Calculated properties

| compound | symmetry | system | theory | result |
|---|---|---|---|---|
| arsenic selenide | R-3m | - | r2SCAN | highest hole effective mass in any crystal direction 0.32 m₀; VB1–VB2 splitting at the VBM 1.36 eV; minimum energy separation to the next conduction band for states near the CBM 0.29 eV; smallest energy separation to the next band among states near the valence band maximum 1.08 eV; ⟨m_h*⟩ parallel to the layers (r²SCAN) 0.24 m₀ |
| Ba2Al2GeSi | Imm2 | - | r2SCAN+rVV10 | theoretical density 4.27 g/cm³; E_hull (compound itself excluded from the hull) 1 meV per atom; cohesive energy per atom 4.00 eV/atom; density of states at the Fermi energy 0.47 per eV per atom |
| NiSiSe | P2_13 | - | r2SCAN | average volume per atom 15.4 Å3/atom |
| K2LiVF6 | Fm-3m | - | harmonic phonons (r2SCAN+U, with PBE+U's Born charges) | lowest optical phonon frequency at Γ from r2SCAN+U (negative if imaginary) 88 cm^-1; highest zone-centre mode frequency from r²SCAN+U, neglecting LO–TO splitting 542 cm^-1; wavenumber of the softest cell-doubling mode from r²SCAN+U (negative when imaginary) 75 cm^-1; frequency of the most unstable phonon mode from r²SCAN+U (negative, or 0 if all modes are stable) 0 cm^-1; highest r2SCAN+U phonon frequency 592 cm^-1; average vibrational frequency from r2SCAN with a Hubbard U correction 249 cm^-1 |
| Hg3O | C2/c | temperature: 600, doping: 20 | r2SCAN | n-type N_v*K* at 600 K and a carrier density of 10²⁰ cm⁻³ 2.9; best-to-worst-axis S²σ ratio at 600 K, at the electron concentration that maximises the best-axis S²σ 2.6; complexity factor N_v*K* at a hole doping level of 10²⁰ cm⁻³ and T = 600 K 2.2; thermoelectric power factor (PF) anisotropy ratio, best/worst axis, with hole doping optimised for the best axis (T = 600 K) 3.2 |
| LiZnGaS2 | R3m | - | r2SCAN | net magnetic moment μ 0.00 Bohr magnetons per atom |
| CsLaP4O12 | P21 | - | r2SCAN | net magnetic moment μ 0.00 Bohr magnetons per atom |
| LiBeSi | P4/nmm | - | PBEsol | theoretical density 1.84 g/cm³; density of states at the Fermi energy 0.25 per eV per atom |
| Ni3PbBiSe2 | R-3m | - | r2SCAN | theoretical density 9.46 g/cm³; cohesive energy per atom 3.67 eV/atom; density of states at the Fermi energy 0.293 per eV per atom |
| indium(I) iodide | P6_3/mmc | - | HSE06+D3 | calculated E_gap 0.90 eV |
| CdTl3Bi | I4mm | - | r2SCAN+rVV10 | theoretical density 10.84 g/cm³; E_hull (compound itself excluded from the hull) 53 meV per atom; cohesive energy per atom 2.16 eV/atom; density of states at the Fermi energy 0.41 per eV per atom |
| Ca2AlSi3 | Fmmm | - | r2SCAN | net magnetic moment μ 0.00 Bohr magnetons per atom |
| Bi2HgSe2Cl4 | P21/c | - | r2SCAN | theoretical density 6.21 g/cm³; E_hull (compound itself excluded from the hull) -5 meV per atom; cohesive energy per atom 2.55 eV/atom |
| Rb3V3O6(BO3)2 | P31m | - | r2SCAN | theoretical density 3.79 g/cm³; cohesive energy per atom 5.59 eV/atom |
| CsNi2Te3 | P-3m1 | - | r2SCAN+rVV10 | average volume per atom 30.4 Å3/atom |
| magnesium dichloride | Pnma | - | time-dependent LDA | energy loss at the strongest EEL peak by time-dependent density functional theory 20.2 eV |